Computed values

At the DFT-PBE level, an ultrathin sheet of ordered Hg<sub>0.5</sub>Zn<sub>0.5</sub>Cl<sub>2</sub> (remark: doubtful) shows a unit-cell edge length b of 6.563 Å and an average nearest-neighbor distance of 2.514 Å.